Simulation summary

Q: What does r²SCAN give for InLa2MgN [P4/mmm]?
A: The bulk modulus K is 71 GPa.